DFT results

formula	system	method	result
Nb(NH₂)Cl₄···NH₃ precursor complex on the gas-phase protolysis pathway to Nb(NH₂)₂Cl₃ + HCl	S = 0	ωB97X-D3(BJ)	H-Cl distance (bond that the reaction forms) 2.71 Å; H-Cl Mayer bond order (bond that the reaction forms) 0.00
activated complex in the gas-phase protolytic reaction between SiClI₃ and HI that yields SiI₄ and HCl	along the singlet reaction coordinate	ωB97X-D3(BJ)	H-Cl distance (forming bond) 1.42 Å; H-Cl Mayer bond order (forming bond) 0.64
the transition state of the gas-phase protolysis HfCl2F2 + HF → HfClF3 + HCl	singlet path	ωB97X-D3(BJ)	H-Cl distance (forming bond) 1.50 Å; H-Cl Mayer bond order (forming bond) 0.56
protolysis transition state (ScCl₃ + CH₃C(O)OH → Sc(CH₃C(O)O)Cl₂ + HCl, gas phase)	along the singlet reaction coordinate	ωB97X-D3(BJ)	H-Cl distance (forming bond) 1.39 Å; H-Cl Mayer bond order (forming bond) 0.73
the transition state of the gas-phase protolysis TiCl4 + CH3SH → Ti(CH3S)Cl3 + HCl	singlet path	ωB97X-D3(BJ)	H-Cl distance (forming bond) 1.45 Å; H-Cl Mayer bond order (forming bond) 0.59
the reactant complex of the gas-phase protolysis Nb(NH2)2Cl3 + NH3 → Nb(NH2)3Cl2 + HCl	singlet	ωB97X-D3(BJ)	H-Cl distance (bond that the reaction forms) 2.84 Å; H-Cl Mayer bond order (bond that the reaction forms) 0.00
gas-phase protolysis Ni(tmeda)Cl2 + (CH3)2NNH2 → Ni(CH3N(CH3)NH)(tmeda)Cl + HCl	tmeda: tetramethylethylenediamine	ωB97X-D3(BJ)	H-Cl distance (new bond in the second product) 1.28 Å; H-Cl Mayer bond order (new bond in the second product) 0.99
reactant complex of the gas-phase protolysis TiCp(OH)2Cl + H2O → TiCp(OH)3 + HCl	S = 0	ωB97X-D3(BJ)	H-Cl distance (bond that the reaction forms) 2.83 Å; H-Cl Mayer bond order (bond that the reaction forms) 0.00
the transition state of the gas-phase silylation Ti(CH3)Cl3 + SiH2Cl2 → Ti(SiHCl2)(CH3)Cl2 + HCl	singlet path	ωB97X-D3(BJ)	H-Cl distance (forming bond) 1.41 Å; H-Cl Mayer bond order (forming bond) 0.59
activated complex in the gas-phase protolytic reaction between WO(OH)Cl₃ and H₂O that yields WO(OH)₂Cl₂ and HCl	along the singlet reaction coordinate	ωB97X-D3(BJ)	H-Cl distance (forming bond) 1.46 Å; H-Cl Mayer bond order (forming bond) 0.64
YCl₃···HI precursor complex on the gas-phase protolysis pathway to YCl₂I + HCl	S = 0	ωB97X-D3(BJ)	H-Cl distance (bond that the reaction forms) 3.11 Å; H-Cl Mayer bond order (bond that the reaction forms) 0.00